Computed values

compound; symmetry; system; theory; result
WMo2S4Se2; P3m1; As substituting for Se (next to 3 Mo), 1 in 8; rev-vdW-DF2; substitution energy 1.4 eV
3R-MoS2; -; nanosheet, N = 4 layers; PET-OMat-S+D3(BJ) (machine-learned potential); cleavage energy Ecl 0.5 J/m²
rhombohedral CuZn; R-3m; magnesium dopant on a zinc site (Mg_Zn), 1 of 16 replaced; PET-OMat-S (machine-learned potential); substitution energy 0.1 eV
rhombohedral ordered CdS0.8Se0.2; R3m; (11-20) facet, d_slab = 4.2 Å; PW91; calculated energy gap 2.3 eV
tetragonal Hf2ZrTiO8; I-4; lanthanum dopant on a zirconium site (La_Zr), 1 of 4 replaced; DFT (PBEsol); "unit cell dimension a 5.053 angstrom; c lattice constant 10.40 angstrom; mean dopant-site bond length (CN = 4) 2.340 angstrom; ΔV/V (per-atom volumes) 2.457 %"
orthorhombic Mg4Cd4S4TeSe3; Imm2; -; PET-OMAD-S (machine-learned potential); "Voigt–Reuss–Hill shear modulus 14.73 GPa; aggregate Young's modulus Y (VRH) 40.27 GPa; frequency of the highest optical mode at Γ in the computed cell 333.1 1/cm; enthalpy of mixing ΔH_mix from the Pmm2 end members MgCdSSe and MgCdSTe 5.555 meV atom⁻¹"
orthorhombic Ti2SnGeO8; Immm; (001) facet, d_slab = 9.8 Å; DFT (PBEsol); CBM depth below vacuum 5.8 eV
orthorhombic MoCo2B4; Immm; (001) facet, d_slab = 18.5 Å; DFT (PBEsol); surface energy γ 2.7 J/m²